Calculated properties

Si: the Si(001) surface with 1 N, 1 O and 1 Si added, structure d1609e by PBEsol → ΔE vs. initial structure 1.35 eV